surface-hydroxylated (0001) α-Al$_{2}$O$_{3}$ (areal density of bridging OH = 15.3 nm⁻²), Al atom (bonded to O and 2 C, and to O of the surface) of intact adsorbed AlMe2(OiPr), coverage 0.73 per nm² by PBEsol ΔSCF on r²SCAN+rVV10 geometries (remark: its lab check passed, but had no case like this; its calibration, in a metal, may not carry over) → Al 2p3/2 XPS binding energy referred to the vacuum level of the surface before adsorption and calibrated to a single measured peak 77.13 eV